Calculated properties

| formula | symmetry | case | functional | remark | Co-Al bond length (most elongated bond of this type) under a shear strain of 0% [Å] | Co-Al bond length (most elongated bond of this type) under a shear strain of 1.4% [Å] | Co-Al bond length (most elongated bond of this type) under a shear strain of 3.5% [Å] | Co-Al bond length (most elongated bond of this type) under a shear strain of 7% [Å] | Co-Al bond length (most elongated bond of this type) under a shear strain of 10.5% [Å] | Co-Al bond length (most elongated bond of this type) under a shear strain of 14% [Å] |
|---|---|---|---|---|---|---|---|---|---|---|
| cubic cobalt aluminide | No. 221 | in shear on (110) along [001], other stresses relaxed | r2SCAN | run without spin, though a magnetic state lies lower at the highest stress | 2.442 | 2.459 | 2.485 | 2.534 | 2.588 | 2.645 |